Computed values

W_ad on the Si-terminated (101) surface of WSi2 (C11b), unreconstructed surface, lowest-energy termination by RPBE + transition-state theory with r2SCAN vibrations (remark: the same calculation in r2SCAN missed its lab check on pure metals' adatoms; uses lower magnetic states in which it wasn't relaxed; this ideal face wouldn't be stable in equilibrium; may not be converged with the cell's size) => decimal logarithm of the thickness-weighted surface mass diffusivity δD in cm³/s at 100 °C, [010] direction, in the stoichiometric crystal -49.6, decimal logarithm of the thickness-weighted surface mass diffusivity δD in cm³/s at 300 °C, [010] direction, in the stoichiometric crystal -35.5, decimal logarithm of the thickness-weighted surface mass diffusivity δD in cm³/s at 400 °C, [010] direction, in the stoichiometric crystal -31.6